crystal, system, theory, remark, "core-level Si 2p3/2 binding energy (from the Fermi level, calibrated to one measured line) [eV]", core-level Si 2p3/2 binding-energy shift (relative to the substrate's own line) [eV]
bare (001) surface of C54-TiSi₂, "Si atom (bonded to 2 Si and 2 Ti of the surface) of reacted SiI4 (split into Si (on Si and Ti) and 4 × I (on Ti)), coverage 0.64 per nm²", PBEsol ΔSCF on r²SCAN+rVV10 geometries, "its lab check passed, but had no case like this; the thin slab distorts; the surface is metastable, as it has a lower form; other products may be lower", 98.53, -0.63